Calculated properties

[LDA] titanium disulfide (TiS2) (space group P-3m1), nanosheet, 2 layers: work function = 6.07 eV
[HSE] PbSnSTe (11-20) (space group R3m), 6.5 Å film: conduction band minimum below the vacuum level = 3.88 eV
[GGA-PBEsol] SrAlGe, (11-20) film, about 11 Å thick (on the ordered crystal's own axes), with Ga for the outermost Al: work function = 3.82 eV
[HSE] Sn2SeTe (space group R-3m), neutral vacant Se site (VSe), 28-atom cell: largest local spin magnetic moment μ_spin = 0.000 μ_B